Calculations on RbPd2 in Fd-3m with r²SCAN+rVV10 yield a crystal density of 7.97 g cm⁻³, a cohesive energy of 3.17 eV/atom and a Fermi-level density of states of 0.637 per eV per atom.
Calculations on CsTaNbS4 in #11 with r2SCAN yield a crystal density of 5.03 g cm⁻³, an energy above the lowest-energy combination of other phases of 91 meV atom⁻¹, a cohesive energy of 5.19 eV/atom and a Fermi-level density of states of 0.20 per eV per atom.
With r²SCAN+D4, we obtain for zinc phosphorus trisulfide (Zn2P2S6) in #12 a crystal density of 3.22 g cm⁻³ and an energy above the lowest-energy combination of other phases of 0 meV atom⁻¹. Measurements on it find a density of 3.207 g/cm³ (monoclinic, calculated from X-ray cell).
Calculations on monoclinic double perovskite Sr2MnTeO6 with r²SCAN+U yield a crystal density of 5.78 g cm⁻³ and an energy above the lowest-energy combination of other phases of -39 meV atom⁻¹.
With r²SCAN+rVV10, we obtain for potassium magnesium chloride (KMgCl3) in #62 a crystal density of 2.39 g cm⁻³, an energy above the lowest-energy combination of other phases of 10 meV atom⁻¹ and a cohesive energy of 3.62 eV/atom. Experiment gives KMgCl3 (Pnma) a density of 2.34 g/cm³ (orthorhombic perovskite, single crystal, direct density measurement).
With r²SCAN+rVV10, we obtain for AlGe6VO16 in #47 a crystal density of 5.76 g cm⁻³ and a cohesive energy of 5.41 eV/atom.
With r2SCAN, we obtain for CaBe2Ge2-type BaPt2As2 a crystal density of 10.68 g cm⁻³, an energy above the lowest-energy combination of other phases of 72 meV atom⁻¹, a cohesive energy of 4.67 eV/atom and a Fermi-level density of states of 0.61 per eV per atom.
Calculations on K2PtH4 in P42/mnm with r2SCAN yield a crystal density of 3.65 g cm⁻³, an energy above the lowest-energy combination of other phases of -37 meV atom⁻¹ and a cohesive energy of 2.88 eV/atom.
With r²SCAN-D4, we obtain for cadmium zeolitic imidazolate framework with fluorine in the 2,4,5-positions a ρ_calc of 1.19 g cm⁻³.
With r2SCAN, we obtain for Ti3Nb2Ge3 in P63/mcm a crystal density of 6.78 g cm⁻³, a cohesive energy of 5.46 eV/atom and a Fermi-level density of states of 0.65 per eV per atom.
With r²SCAN+rVV10, we obtain for Ba2P in #164 a crystal density of 3.37 g cm⁻³, an energy above the lowest-energy combination of other phases of 38 meV atom⁻¹, a cohesive energy of 3.69 eV/atom and a Fermi-level density of states of 0.47 per eV per atom.
With r2SCAN, we obtain for K3ScV2O8 in #164 a crystal density of 3.07 g cm⁻³, an energy above the lowest-energy combination of other phases of -32 meV atom⁻¹ and a cohesive energy of 5.53 eV/atom.
With r²SCAN+rVV10, we obtain for YCoSi in Pnma a crystal density of 5.86 g cm⁻³, an energy above the lowest-energy combination of other phases of 39 meV atom⁻¹, a cohesive energy of 5.39 eV/atom and a Fermi-level density of states of 0.69 per eV per atom.
Calculations on CsAcTe2 in #166 with r²SCAN+rVV10 yield a crystal density of 5.60 g cm⁻³, an energy above the lowest-energy combination of other phases of -108 meV atom⁻¹ and a cohesive energy of 4.19 eV/atom.
With r2SCAN, we obtain for trisodium vanadate (Na3VO4) in #31 a crystal density of 2.60 g cm⁻³ and a cohesive energy of 4.75 eV/atom. Measurements on Na3VO4 (cubic) find a density of 2.722 g/cm³.
Calculations on CaZrTe in #139 (non-spin-polarized) with r²SCAN+rVV10 yield a crystal density of 5.51 g cm⁻³, a cohesive energy of 4.47 eV/atom and a Fermi-level density of states of 0.88 per eV per atom.
With PBE, we obtain for LiBaN in #194 a crystal density of 5.06 g cm⁻³ and a cohesive energy of 3.14 eV/atom.
Calculations on Co2HfGa in #225 with r2SCAN yield a crystal density of 11.14 g cm⁻³, an energy above the lowest-energy combination of other phases of -72 meV atom⁻¹, a cohesive energy of 5.12 eV/atom and a Fermi-level density of states of 0.24 per eV per atom.
With r2SCAN, we obtain for TiTa2O7 in I-4m2 a crystal density of 6.62 g cm⁻³, an energy above the lowest-energy combination of other phases of 18 meV atom⁻¹ and a cohesive energy of 7.19 eV/atom.
With r2SCAN, we obtain for TmNi4Zn in #216 a crystal density of 9.96 g cm⁻³, an energy above the lowest-energy combination of other phases of -17 meV atom⁻¹ and a Fermi-level density of states of 0.56 per eV per atom.
With r2SCAN, we obtain for BaY2NiO5 in #127 a crystal density of 6.38 g cm⁻³, an energy above the lowest-energy combination of other phases of 1 meV atom⁻¹ and a cohesive energy of 6.30 eV/atom.
With r2SCAN, we obtain for DyMgSi in #62 a crystal density of 5.57 g cm⁻³, an energy above the lowest-energy combination of other phases of 70 meV atom⁻¹ and a Fermi-level density of states of 0.52 per eV per atom.
Calculations on Ni2Sb3P in #6 with r2SCAN yield a crystal density of 7.39 g cm⁻³, an energy above the lowest-energy combination of other phases of 83 meV atom⁻¹, a cohesive energy of 3.57 eV/atom and a Fermi-level density of states of 0.40 per eV per atom.
Calculations on CsPd4Sb4 in #10 with r²SCAN+rVV10 yield a crystal density of 5.96 g cm⁻³, an energy above the lowest-energy combination of other phases of 161 meV atom⁻¹, a cohesive energy of 3.64 eV/atom and a Fermi-level density of states of 0.30 per eV per atom.
With r²SCAN+rVV10, we obtain for barium hydroxide (Ba(OH)2) in #5 a crystal density of 4.26 g cm⁻³, an energy above the lowest-energy combination of other phases of 44 meV atom⁻¹ and a cohesive energy of 4.46 eV/atom. In experiments on Ba(OH)2 (phase not stated), the density is 4.495 g/cm³ (specific gravity).
With r2SCAN, we obtain for rock-salt CaS in Fm-3m a crystal density of 2.59 g cm⁻³ and an energy above the lowest-energy combination of other phases of -400 meV atom⁻¹. When it is measured, the density is 2.59 g/cm³ (oldhamite, cubic).
With PBE, we obtain for CaNbN2 in #166 a crystal density of 5.48 g cm⁻³, an energy above the lowest-energy combination of other phases of 7 meV atom⁻¹, a cohesive energy of 6.03 eV/atom and a Fermi-level density of states of 0.42 per eV per atom.
Calculations on Ag2Cd3 in P-3m1 with r²SCAN+rVV10 yield a crystal density of 9.57 g cm⁻³, a cohesive energy of 2.06 eV/atom and a Fermi-level density of states of 0.30 per eV per atom.
Calculations on TlBi(AsO4)2 in #5 with r²SCAN+rVV10 yield a crystal density of 7.09 g cm⁻³, an energy above the lowest-energy combination of other phases of 38 meV atom⁻¹ and a cohesive energy of 4.13 eV/atom.
With r2SCAN, we obtain for AcRuSi in #129 a crystal density of 8.16 g cm⁻³, a cohesive energy of 5.60 eV/atom and a Fermi-level density of states of 0.635 per eV per atom.
With r2SCAN, we obtain for Pb2TeO5 in C2/c a crystal density of 8.70 g cm⁻³, an energy above the lowest-energy combination of other phases of -29 meV atom⁻¹ and a cohesive energy of 4.02 eV/atom. When it is measured, the density is 8.806 g/cm³ (ottoite, calculated from X-ray cell).
Calculations on PdCuZn2 in #225 with r2SCAN yield a crystal density of 9.39 g cm⁻³, an energy above the lowest-energy combination of other phases of 25 meV atom⁻¹, a cohesive energy of 3.06 eV/atom and a Fermi-level density of states of 0.30 per eV per atom.